Relaxed structures from a DFT study of the reaction O-Co(C5H5)* + NH3 → O-Co(NH2)* + CpH (co-reactant's ligand exchange; following O-H* + CoCp2 → O-Co(C5H5)* + CpH; the grafted Co is bonded to one O and one OH of the surface) on α-cristobalite SiO2(101) with 4.9 single silanols per nm²

They can include metastable forms and reference structures, such as a clean host or a free molecule. Learned potentials proposed many of the starting structures, and made any amorphous part.

A slab (CoH17NO64Si32, net moment 3 μB), relaxed in r2SCAN+rVV10 with the first 40 atoms held:
115
Lattice="12.8567 0 0 -2.0524 12.6918 0 0 0 25" pbc="T T F"
H 7.08 2.814 6
H 3.353 5.987 6
H -0.375 9.16 6
H 8.755 12.333 6
H 1.73 0.184 6.474
H 10.859 3.357 6.474
H 7.132 6.53 6.474
H 3.405 9.703 6.474
O 5.86 1.102 7.332
O 2.133 4.275 7.332
O 11.262 7.448 7.332
O 7.535 10.621 7.332
Si 6.589 2.542 7.355
Si 2.862 5.715 7.355
Si -0.866 8.888 7.355
Si 8.264 12.061 7.355
Si 2.254 0.294 7.843
O 9.266 0.518 7.774
Si 11.383 3.467 7.843
O 5.539 3.691 7.774
Si 7.656 6.64 7.843
O 1.812 6.864 7.774
Si 3.929 9.813 7.843
O 10.942 10.037 7.774
O 0 2.816 7.898
O 9.129 5.989 7.898
O 5.402 9.162 7.898
O 1.675 12.335 7.898
Si 5.232 0.017 8.345
O 2.383 1.84 8.29
Si 1.505 3.19 8.345
O 11.512 5.013 8.29
Si 10.634 6.363 8.345
O 7.785 8.186 8.29
Si 6.907 9.536 8.345
O 4.058 11.358 8.29
O 7.806 2.577 8.414
O 4.078 5.75 8.414
O 0.351 8.923 8.414
O 9.48 12.096 8.414
Si 9.107 1.721 8.848
O 10.408 2.676 8.864
Si 5.375 4.892 8.857
O 6.68 5.844 8.864
Si 1.649 8.065 8.853
O 2.953 9.019 8.864
Si 10.78 11.239 8.851
O -0.774 12.194 8.863
O 5.283 0.648 9.83
O 1.538 3.836 9.821
O 10.626 6.999 9.83
O 6.936 10.158 9.832
O 8.925 1.138 10.345
O 1.442 7.493 10.349
O 10.578 10.676 10.349
O 5.165 4.323 10.355
O 0.062 2.185 11.218
O 1.741 11.668 11.197
Si 4.58 0.384 11.252
Si 0.863 3.593 11.26
O 9.17 5.378 11.294
Si 9.974 6.785 11.291
O 5.491 8.485 11.268
Si 6.278 9.894 11.275
O 3.576 1.6 11.578
O -0.143 4.805 11.599
O 8.983 8.011 11.642
O 5.254 11.118 11.589
Si 9.414 1.378 11.869
Si 5.641 4.516 11.894
Si 1.923 7.701 11.882
Si 11.076 10.896 11.875
O 10.875 0.76 12.138
O 7.112 3.887 12.102
O 3.39 7.076 12.11
O -0.322 10.255 12.096
O 9.507 2.94 12.236
O -1.64 12.466 12.237
O 5.753 6.072 12.299
O 2.044 9.265 12.267
O 5.732 0.377 12.408
Si 12.425 1.142 12.362
O 2.018 3.575 12.394
Si 8.643 4.302 12.391
O 11.156 6.78 12.394
Si 4.932 7.461 12.412
O 7.419 9.957 12.417
Si 1.217 10.66 12.372
Si 3.337 2.705 12.741
Si 5.05 12.278 12.683
O 8.353 0.581 12.813
O 4.6 3.708 12.841
Si -0.384 5.918 12.755
O 0.88 6.925 12.846
Si 8.773 9.137 12.798
O 10.02 10.159 12.846
O -0.207 1.832 13.823
O 5.211 8.139 13.846
O 1.504 11.369 13.789
O 8.77 4.907 13.887
O 3.008 1.927 14.136
H 3.261 0.995 14.174
H 0.698 1.796 14.163
H 9.65 5.135 14.209
O -0.696 5.186 14.172
O 4.808 11.521 14.161
H -0.438 4.261 14.26
O 8.629 8.496 14.274
H 5.461 10.828 14.336
H 7.848 7.955 14.432
H 4.506 8.48 14.482
Co 2.943 10.784 14.752
N 3.537 9.273 15.649
H 2.833 8.595 15.925
H 4.167 9.364 16.44

A slab (CoH17NO64Si32, net moment 3 μB), relaxed in r2SCAN+rVV10 with the first 40 atoms held:
115
Lattice="12.8567 0 0 -2.0524 12.6918 0 0 0 25" pbc="T T F"
H 7.08 2.814 6
H 3.353 5.987 6
H -0.375 9.16 6
H 8.755 12.333 6
H 1.73 0.184 6.474
H 10.859 3.357 6.474
H 7.132 6.53 6.474
H 3.405 9.703 6.474
O 5.86 1.102 7.332
O 2.133 4.275 7.332
O 11.262 7.448 7.332
O 7.535 10.621 7.332
Si 6.589 2.542 7.355
Si 2.862 5.715 7.355
Si -0.866 8.888 7.355
Si 8.264 12.061 7.355
Si 2.254 0.294 7.843
O 9.266 0.518 7.774
Si 11.383 3.467 7.843
O 5.539 3.691 7.774
Si 7.656 6.64 7.843
O 1.812 6.864 7.774
Si 3.929 9.813 7.843
O 10.942 10.037 7.774
O 0 2.816 7.898
O 9.129 5.989 7.898
O 5.402 9.162 7.898
O 1.675 12.335 7.898
Si 5.232 0.017 8.345
O 2.383 1.84 8.29
Si 1.505 3.19 8.345
O 11.512 5.013 8.29
Si 10.634 6.363 8.345
O 7.785 8.186 8.29
Si 6.907 9.536 8.345
O 4.058 11.358 8.29
O 7.806 2.577 8.414
O 4.078 5.75 8.414
O 0.351 8.923 8.414
O 9.48 12.096 8.414
Si 9.109 1.72 8.85
O 10.407 2.678 8.865
Si 5.378 4.895 8.856
O 6.681 5.849 8.862
Si 1.649 8.063 8.852
O 2.952 9.02 8.862
Si 10.779 11.236 8.854
O -0.776 12.193 8.862
O 5.229 0.633 9.85
O 1.509 3.846 9.812
O 10.646 7.009 9.822
O 6.95 10.186 9.817
O 1.458 7.456 10.334
O 10.569 10.654 10.345
O 8.938 1.144 10.354
O 5.201 4.345 10.366
O 0.054 2.195 11.248
O 9.165 5.377 11.247
O 5.436 8.539 11.195
Si 6.25 9.934 11.235
Si 4.517 0.439 11.289
Si 0.829 3.62 11.252
Si 9.964 6.787 11.261
O 1.649 11.743 11.298
O 5.233 11.16 11.535
O -0.2 4.827 11.569
O 8.95 8.004 11.584
O 3.59 1.702 11.653
Si 9.406 1.384 11.886
Si 5.651 4.581 11.907
Si 1.911 7.716 11.868
Si 11.051 10.869 11.88
O 3.386 7.112 12.142
O -0.36 10.22 12.126
O 10.866 0.786 12.193
O 9.485 2.95 12.249
O 7.115 3.963 12.187
O 2.029 9.286 12.177
O -1.678 12.442 12.221
O 5.779 6.153 12.271
O 5.697 0.389 12.444
Si 12.432 1.139 12.392
O 1.992 3.676 12.364
Si 8.668 4.335 12.391
O 11.115 6.804 12.397
Si 4.924 7.518 12.357
O 7.374 9.963 12.394
Si 1.178 10.647 12.432
Si -0.412 5.941 12.729
Si 8.713 9.114 12.741
Si 5.034 12.271 12.676
O 8.32 0.596 12.812
Si 3.306 2.835 12.8
O 0.859 6.934 12.82
O 9.966 10.125 12.832
O 4.591 3.827 12.86
O 5.156 8.272 13.794
O -0.146 1.795 13.853
O 8.93 4.998 13.856
O 1.452 11.2 13.893
O -0.764 5.21 14.144
H 6.055 8.203 14.147
O 4.727 11.501 14.116
H 0.774 1.773 14.163
O 2.937 2.199 14.224
H 9.848 4.973 14.163
O 8.352 8.385 14.152
H 4.891 10.545 14.158
H -0.313 4.385 14.348
H 8.764 7.535 14.34
Co 2.793 12.247 14.577
H 3.703 1.821 14.796
H 5.733 1.848 15.215
N 5.032 1.168 15.487
H 4.941 1.208 16.495

A slab (CoH17NO64Si32, net moment 3 μB), relaxed in r2SCAN+rVV10 with the first 40 atoms held:
115
Lattice="12.8567 0 0 -2.0524 12.6918 0 0 0 25" pbc="T T F"
H 7.08 2.814 6
H 3.353 5.987 6
H -0.375 9.16 6
H 8.755 12.333 6
H 1.73 0.184 6.474
H 10.859 3.357 6.474
H 7.132 6.53 6.474
H 3.405 9.703 6.474
O 5.86 1.102 7.332
O 2.133 4.275 7.332
O 11.262 7.448 7.332
O 7.535 10.621 7.332
Si 6.589 2.542 7.355
Si 2.862 5.715 7.355
Si -0.866 8.888 7.355
Si 8.264 12.061 7.355
Si 2.254 0.294 7.843
O 9.266 0.518 7.774
Si 11.383 3.467 7.843
O 5.539 3.691 7.774
Si 7.656 6.64 7.843
O 1.812 6.864 7.774
Si 3.929 9.813 7.843
O 10.942 10.037 7.774
O 0 2.816 7.898
O 9.129 5.989 7.898
O 5.402 9.162 7.898
O 1.675 12.335 7.898
Si 5.232 0.017 8.345
O 2.383 1.84 8.29
Si 1.505 3.19 8.345
O 11.512 5.013 8.29
Si 10.634 6.363 8.345
O 7.785 8.186 8.29
Si 6.907 9.536 8.345
O 4.058 11.358 8.29
O 7.806 2.577 8.414
O 4.078 5.75 8.414
O 0.351 8.923 8.414
O 9.48 12.096 8.414
Si 9.106 1.72 8.849
O 10.407 2.674 8.865
Si 5.375 4.891 8.857
O 6.679 5.846 8.865
Si 1.647 8.067 8.855
O 2.957 9.014 8.864
Si 10.782 11.239 8.851
O -0.775 12.196 8.863
O 5.284 0.658 9.819
O 1.544 3.833 9.823
O 10.635 6.999 9.828
O 6.92 10.154 9.838
O 8.923 1.137 10.349
O 10.594 10.671 10.349
O 5.173 4.32 10.356
O 1.419 7.523 10.358
Si 4.599 0.365 11.243
O 0.079 2.166 11.213
O 1.811 11.621 11.196
Si 0.878 3.575 11.264
O 9.189 5.359 11.277
Si 9.989 6.768 11.287
O 5.497 8.485 11.305
Si 6.296 9.892 11.298
O 3.56 1.553 11.569
O -0.13 4.781 11.612
O 8.99 7.984 11.645
O 5.26 11.094 11.654
Si 9.431 1.37 11.869
Si 5.648 4.479 11.897
Si 1.925 7.694 11.887
Si -1.746 10.881 11.871
O 3.393 7.042 12.034
O 10.891 0.742 12.117
O 7.13 3.876 12.098
O -0.281 10.252 12.082
O 9.53 2.931 12.241
O -1.619 12.451 12.241
O 5.742 6.033 12.332
O 2.073 9.242 12.332
O 5.773 0.407 12.368
Si 12.44 1.124 12.355
O 2.036 3.548 12.395
Si 8.663 4.291 12.383
O 11.171 6.765 12.387
Si 4.92 7.417 12.388
O 7.453 9.931 12.42
Si 1.257 10.65 12.394
Si 3.343 2.657 12.737
Si 5.066 12.289 12.711
O 8.383 0.58 12.834
O 4.619 3.647 12.832
Si -0.374 5.901 12.76
O 0.896 6.898 12.85
Si 8.809 9.115 12.8
O 10.056 10.136 12.838
O -0.208 1.814 13.819
O 1.502 11.416 13.782
O 8.798 4.915 13.872
O 5.129 8.011 13.89
H 4.975 8.95 14.025
H 3.202 0.912 14.107
O 3.027 1.866 14.127
H 0.688 1.761 14.177
H 9.688 5.091 14.201
O -0.714 5.176 14.176
O 4.795 11.57 14.189
H -0.407 4.271 14.295
O 8.695 8.476 14.279
H 8.02 7.808 14.426
Co 2.834 11.227 15.021
H 5.269 11.891 14.966
N 3.553 11.014 16.669
H 4.187 10.255 16.893
H 3.12 11.319 17.53
